When an O vacancy in amorphous InGaZnO4 of low density (5.53 g/cm³) (168-atom sample no. 3) is calculated with HSE06 (relaxed in HSE06) (remark: a learned potential made the glass; not checked against measurements; the RPA puts such levels lower in energy), the transition level below conduction band (+2/0, between each charge's most stable site) is -0.03 eV. When H_i in amorphous In2O3 (average over sites) is calculated with HSE06 (relaxed in HSE06) (remark: a learned potential made the glass; not checked against measurements; the RPA puts such levels lower in energy; some of its traps are shallow in r2SCAN, and may ionise in a larger cell), the transition level below conduction band (+1/-1) is -1.06 eV and the transition level below conduction band (+1/-1, after any downhill hop at each charge) is -1.07 eV. We ran HISS on O_i in a-In-Ga-Zn-O (In:Ga:Zn = 3:1:1) (incorporated as peroxide when the defect charge is 0, one O forming bonds of 2.19 and 2.25 Å to In, the other of 2.05 Å to Zn and 2.23 Å to In) (remark: a learned potential made the glass; not checked against measurements, and a related check on crystals missed; one site in one model; includes a lasting rearrangement of the glass) and found that its transition level below conduction band (0/-2) is 1.04 eV and its transition level above valence band (0/-2) is 2.04 eV. When self-trapped holes (a peroxide at charge +2) in amorphous In-Ga-Zn oxide (In:Ga:Zn = 5:1:3) (on atoms within a few Å of an O site at the top of the valence band, originally bonded to Zn at 1.95 Å, Zn at 2.05 Å, In at 2.15 Å, In at 2.19 Å) is calculated with DD-PBE0 (remark: a learned potential made the glass; not checked against measurements, and a related check on crystals missed; one site in one model), the transition level below conduction band (+2/0) is 1.78 eV and the transition level above valence band (+2/0) is 1.19 eV. When the N_O defect in a-In-Ga-Zn-O with a cation ratio of In:Ga:Zn = 1:1:2 (O site originally coordinated by two Ga at 1.84 and 1.88 Å and one Zn at 1.97 Å) is calculated with r²SCAN (remark: a learned potential made the glass; not checked against measurements, and a related check on crystals missed; a single hole may be bound too weakly; one site in one model; includes a lasting rearrangement of the glass), the transition level below conduction band (+1/0) is 0.40 eV and the transition level above valence band (+1/0) is 0.97 eV. We ran HSE on (O2)_i in amorphous In–Ga–Zn–O (In:Ga:Zn = 1:2:1) (site next to a void, relaxing at q = 0 to triplet O2 with one O–Zn bond of 2.46 Å and no metal bond on the other O) (remark: a learned potential made the glass; not checked against measurements, and a related check on crystals missed; one site in one model) and found that its transition level below conduction band (0/-2) is 0.58 eV, its transition level below conduction band (0/-1) is 0.55 eV and its transition level below conduction band (-1/-2) is 0.61 eV. When amorphous indium gallium oxide (2:1 In:Ga) with one O replaced by F (site: O, original coordination: 4 In (2.08, 2.14, 2.15, 2.40 Å)) is calculated with DD-PBE0 (remark: a learned potential made the glass; not checked against measurements; one site in one model), the transition level below conduction band (+1/-1) is -1.17 eV. When O_i in a-In-Ga-Zn-O (In:Ga:Zn = 3:2:1) (at a site where it rests at charge 0 as a peroxide ion, with O bonded to Zn at 2.10 Å, In at 2.13 Å, In at 2.37 Å, and O bonded to Ga at 2.08 Å, In at 2.27 Å, In at 2.58 Å) is calculated with HSE (remark: a learned potential made the glass; not checked against measurements, and a related check on crystals missed; a single hole may be bound too weakly; one site in one model), the transition level below conduction band (0/-1) is 0.18 eV, the transition level below conduction band (-1/-2) is 1.29 eV, the transition level above valence band (0/-1) is 2.01 eV and the transition level above valence band (-1/-2) is 0.89 eV.